Computed values

Calculations on a C atom (bonded to N and 2 C; C-N 1.36 Å, C-C 1.40 to 1.41 Å) of intact adsorbed benzotriazole on clean anatase TiO2(101) (θ = 0.86 nm⁻²) with HSE06 ΔSCF on r2SCAN+rVV10 geometries (remark: its lab check passed, but had no case like this) yield a C 1s binding energy (referenced to the vacuum level of the adsorbate-free surface, calibrated to one measured line) of 291.14 eV.